We ran r2SCAN+rVV10 on r2SCAN geometries on cleavage along a (100) plane doped with V at Mo sites in Mo (space group Im-3m) (2.52 V per nm² or 1 per 4 primitive cells of the plane, neutral cell, cut between atomic planes 1.58 Å apart) (remark: not checked against measurements; r2SCAN probably overstates the clean faces' magnetism) and found that its change in the rigid work of separation per V atom (from the pure crystal's) is -0.46 eV, its peak traction (in rigid separation, estimated at r2SCAN's peak opening) is 45.0 GPa and its relative change in the peak traction (from the pure crystal's, estimated at r2SCAN's peak opening) is 0.8 %.